DFT results

Ca3Ni4Ge4 (No. 217)
functional: r²SCAN
unscreened plasma energy of free electrons: 2.95 eV
lowest plasmon: 14.33 eV
plasmonic quality −ε1/ε2 at 633 nm: 0.11
sunlight absorbed by an opaque piece: 48 %
daylight through a 10 nm film: 32 %
mean interband ε2 from 800 to 2500 nm: 23